Calculated properties

r²SCAN+rVV10 run on unsupported (011) nanosheet comprising 8 cationic layers of m-Hf0.5Zr0.5O2 (P21/c), 1 HCl adsorbed on each side of the slab per 38 Å² cell, alternating Hf and Zr cation planes (remark: not checked against measurements; sensitive to the arrangement of H) finished: mean bond length of Cl bound to 1 cation (at the face with the lower vacuum level) = 2.38 Å, mean Bader charge of Cl bound to 1 cation (at the face with the lower vacuum level) = -0.68 e, mean bond distance from O to its 3 nearest-neighbor cations at the surface where the vacuum level is lower = 2.10 Å, avg. O Bader charge (bound to 3 cations, lower-E_vac face) = -1.31 e, average cation–OH bond length for OH coordinated to 2 cations on the lower-vacuum-level face = 2.17 Å, mean QTAIM charge of OH bonded to 2 cations at the surface with the lower vacuum energy level = -0.68 e